Calculations on a neutral missing S atom (VS) (next to 3 Cr) in MoCrS4 (P-6m2, no. 187) (24-atom simulation cell, with respect to the elemental phases) with r2SCAN+rVV10 (remark: doubtful: the cell isn't fully relaxed) yield a defect formation energy of 1.85 eV.